First-principles data

Calculations on SiH3SiH2SiH2 on Si-terminated C54-TiSi2(111) with rev-vdW-DF2 yield a minimum Si-Si bond length between adsorbate and surface of 2.38 Å, a minimum adsorbate–surface Si–Ti distance of 2.79 Å, a minimum adsorbate–surface H–Si distance of 1.83 Å, a minimum adsorbate–surface H–Ti distance of 1.85 Å, a longest Si-H bond length in the adsorbate of 1.80 Å and a r_max(Si–Si), adsorbate-internal bonds of 2.36 Å.
With rev-vdW-DF2, we obtain for SiH on Si-terminated tetragonal MoSi2(112) (remark: the surface itself rearranges) a minimum Si-Si bond length between adsorbate and surface of 2.36 Å, a minimum adsorbate–surface Si–Mo distance of 2.65 Å and an intramolecular Si–H bond length of the adsorbed species of 1.50 Å.
With rev-vdW-DF2, we obtain for SiHCl2 on Ni/Si-terminated NiSi(111) a minimum Si-Si bond length between adsorbate and surface of 2.35 Å, a longest Cl-Si bond length in the adsorbate of 2.08 Å and an intramolecular Si–H bond length of the adsorbed species of 1.49 Å.
Calculations on SiCl2F adsorbed on Si-terminated tetragonal WSi2(112) with rev-vdW-DF2 (remark: some starts fell apart, so it may be short-lived) yield a minimum Si-Si bond length between adsorbate and surface of 2.33 Å, an intramolecular F–Si bond length of the adsorbed species of 1.60 Å and an intramolecular Si–Cl bond length of the adsorbed species of 2.06 Å.